Calculated properties

wurtzite GaN in P63mc, Re on Ga's site, charge +1, spin 1/2, about Cs symmetry, nucleus: Ga with 4 N at 1.92 to 2.00 Å, 3.1 Å from the atom with the most spin, mean of 4 alike | hybrid DFT (HSE06) (remark: the isotropic part lacks core polarization) | isotropic ⁶⁹Ga hyperfine coupling a 81.8 MHz | axial ⁶⁹Ga hyperfine coupling b (A∥ = a + 2b) 5.32 MHz